First-principles data

monoclinic ordered SbSn$_{0.75}$Ge$_{1.25}$ (P2, No. 3); PBEsol (remark: doubtful: the cell and its end members may not have kept one structure); energy of mixing from SbSn2 and SbGe2 in the P2 structure 12.46 meV/atom